Calculated properties

rev-vdW-DF2//r2SCAN+rVV10 predicts that the reaction In* + 3 F* + 2 HBr(g) → In vacancy + InFBr2(g) + 2 HF(g) at a top In atom (originally bonded to 6 F) on InF3(01-12) (1.17 nm² cell) (remark: r2SCAN+rVV10 missed its lab check on which materials etch) has an overall reaction energy per atom removed of 2.65 eV. HSE06 (relaxed in HSE06) gives oxygen vacancy occupied by one hydrogen atom in low-density amorphous InGaZnO4 (ρ = 4.75 g/cm³) (mean over sites) (remark: a learned potential made the glass; not checked against measurements) a H incorporation energy per atom in the vacancy, referenced to H2 gas, charge 0 when empty and +1 when filled, Fermi level at the CBM (negative is favorable) of 0.01 eV and a H incorporation energy per atom in the vacancy, referenced to H2 gas, charge +2 when empty and +1 when filled, Fermi level at the CBM (negative is favorable) of -1.02 eV.